First-principles data

r2SCAN+rVV10 gives a free-standing (100) film of 6 cation layers cut from brookite (Pbca) TiO2 (indexed on a 9.2 × 5.4 × 5.1 Å cell, with 1 HCl taken up on each face per 28 Å² cell) (remark: not checked against measurements; these methods wrongly put other TiO2 phases below rutile) an excess energy over bulk rutile (space group P42/mnm) and isolated HCl at 0 K of 146.6 meV per cation and a parent-crystal energy referenced to the bulk P42/mnm rutile phase of -15.8 meV per cation.